Calculations on Si-doped GaSb (F-43m, 5.5×10²⁰ cm⁻³, 3.12% of Sb sites substituted) (neutral dopants in a periodic supercell, lattice constants fixed at the undoped r2SCAN+rVV10 values, without SOC) with TASK on r2SCAN geometries (remark: not checked against measurements) yield a number of free holes per dopant of 1.
Calculations on CH₃CH(ads) → CH₃C(ads) + H(ads) on Al/Cu-terminated θ-CuAl₂(101) with harmonic transition-state theory on r2SCAN+rVV10//rev-vdW-DF2 (remark: the same calculation in rev-vdW-DF2 missed its lab check on barriers) yield a log10 of the forward rate constant in s⁻¹ (200 °C) of 2.2, a log10 of the forward rate constant in s⁻¹ (300 °C) of 4.1, a log10 of the forward rate constant in s⁻¹ (400 °C) of 5.4 and a log10 of the backward rate constant in s⁻¹ (300 °C, per site at unit coverages) of 6.5.
Calculations on a lanthanum dopant on a hafnium site (La_Hf) in HfO₂ (space group P4₂/nmc, #137) (Δμi = 0 for all elements, relative to the elemental phases) with DFT-HSE06 (remark: a hybrid suits this metal reservoir poorly; not checked against measurements) yield a formation energy with Fermi level at valence band top (charge +1) of 1.78 eV.
Calculations on Pt on Te's site in α-TeO2 (space group P41212) with DFT-r2SCAN (remark: the spin is unsure; this charge state isn't settled) yield a local moment on the Pt atom (charge +1, in its PAW sphere) of 0.43 μB, a local moment on the Pt atom (charge 0, in its PAW sphere) of 0.82 μB and a local moment on the Pt atom (charge -1, in its PAW sphere) of 0.51 μB.
With rev-vdW-DF2//r2SCAN+rVV10, we obtain for the reaction CoCp(CO)2 → Co(C5H5)(CO)* + CO* (dissociative adsorption) on bare Re(0001) surface (lateral cell area of 1.05 nm²) (remark: not checked against measurements) an adsorption energy before reaction (negative if bound) of -3.40 eV, a reaction energy (from the separated reactants to the product) of -3.67 eV and a reaction energy (from the separated reactants to the product, at the best site found) of -3.77 eV.
With DFT-PBEsol, we obtain for the polar Pca2₁ phase of ZrO₂ with 6.25 cat.% Nd and compensating vacancies on 1.56% of O sites ((111)-oriented film at +2% biaxial strain, single Zr₃₀Nd₂O₆₃ special quasirandom structure, lowest unconstrained polarization-switching path found for 32 formula units) (remark: not checked against measurements; the saddle is unconfirmed; its saddle is one of uniform reversal) a switching barrier of 22.7 meV per formula unit.
With DFT-HSE06, we obtain for a molybdenum interstitial (Moᵢ) in GaAs (most stable geometry for each charge state) a change in formation energy at a hydrostatic volume change of -1.5% (charge 0) of 44 meV, a change in formation energy at a hydrostatic volume change of +1.5% (charge 0) of -40 meV, a change in formation energy at -2% biaxial strain in the (001) plane in the most favourable orientation (charge 0) of 74 meV, a change in formation energy at +2% biaxial strain in the (001) plane in the most favourable orientation (charge 0) of -54 meV, a change in formation energy at -1% strain under uniaxial stress along [110] in the most favourable orientation (charge 0) of 14 meV and a change in formation energy at +1% strain under uniaxial stress along [110] in the most favourable orientation (charge 0) of -17 meV.
Calculations on an ordered monolayer of the amine C12H27N (R-NH2 → RNH2*, R = dodecyl) on clean RuAl(110) surface (areal density 3.99 nm⁻², 1-molecule supercell) with rev-vdW-DF2 (remark: this kind of calculation missed its lab check; r2SCAN+rVV10's magnetism here may be an artefact; such changes were mostly too negative) yield a change in work function on coating of -2.60 eV.
With rev-vdW-DF2, we obtain for the band of the C-H stretch of CH bonded to two C, Mo and Pt (mixed with the C-H stretch of CH bonded to two C and three Mo; one mode per cell) at the reacting site after the step Pt(MeCp)Me3 → Pt(MeCp)Me2* + Me* on bare Mo(110) surface (A_cell = 1.1 nm²) (remark: other bonds also changed, which the equation doesn't show; the product may have lower forms) a mean length of the stretching bonds of 1.104 Å.
With r2SCAN+rVV10, we obtain for a P atom (in ClP; bonded to Cl, and to 2 O of the surface) of the adsorbed product of the step O-H* + O-PCl2* → (O)2PCl* + HCl (earlier: PCl3 binds at O-H and loses Cl as HCl) on a-SiO₂ functionalized with OH at 4.1 groups/nm² (surface concentration Γ = 0.69 nm⁻²) (remark: one small patch, and a learned potential made the glass; the surface is metastable, as it has a lower form; the product may have lower forms) a bond length P-Cl of 2.11 Å, a bond length P-O (to the surface) of 1.61 Å and a height above the adsorbate-free surface's top heavy atom of -0.3 Å.
With CCSD(T) with measured sublimation enthalpies and rev-vdW-DF2's formation energy of the solid, we obtain for the reaction 3 Al(C2H5)3(g) + 2 Ni(CO)4(g) → Ni2Al3(s) + 9 C2H4(g) + 8 CO(g) + 9/2 H2(g) a reaction enthalpy at 298 K of 7.43 eV.
With r2SCAN+rVV10//rev-vdW-DF2, we obtain for the reaction HI* → H* + I* on Ir(111) precovered with 3.1 acac per nm² (1.61 nm² cell, acac: acetylacetonate) (remark: the same calculation in rev-vdW-DF2 missed its lab check on clean surfaces' barriers; the layer has a lower arrangement that the search missed; the barrier may be far too high, as the path may not begin at the reactant's lowest pose; the layer rearranges into a higher form than its reference, and a lower one may exist; the search may have missed a lower arrangement of the layer; the saddle is mainly another motion than the bond's breaking) an activation barrier from the adsorbed reactant of 0.47 eV and an energy of the transition state relative to the gas-phase reactant of 0.18 eV.
With r2SCAN+rVV10, we obtain for a single Mo adatom on two layers of pseudomorphic Cu on Rh(111) (remark: not checked against measurements; the adatom is metastable, as it's lower once it enters or rearranges the surface; the program warned about an electronic state; functionals disagree on its spin; the slab's magnetism may be an artefact; the added element's arrangement is assumed) a hopping diffusion barrier in the easiest direction of 0.015 eV.
Calculations on the homogeneous gas reaction InCl₃ + GeH₃ → InCl₂ + GeH₃Cl (abstraction route) with r2SCAN-D4//ωB97X-D3(BJ) yield a reaction enthalpy at 298 K of -52.3 kJ/mol.
With ωB97X-D3(BJ), we obtain for the gas-phase protolysis Co(EtCp)2 + HCl → Co(EtCp)Cl + EtCpH (EtCpH: 1-ethylcyclopentadiene) a reaction entropy at 298 K and 1 bar of 83.6 J/(mol K) and a zero-point contribution to the reaction enthalpy of 7.7 kJ/mol.
With r2SCAN+rVV10, we obtain for ML WSe₂ atop polar ML CuBiP₂Se₆ (2×2 overlayer on a 1×1 polar substrate strained to fit, Cu side up, substrate P↑ (toward WSe₂)) (remark: not checked against measurements) an interlayer binding energy of 17.19 meV/Å², an interlayer spacing between the facing atomic planes of 3.400 Å, an electrostatic potential step (vacuum above minus below) of 0.301 V and an electron transfer from the polar layer to WSe2 of -0.36 ×10¹² cm⁻².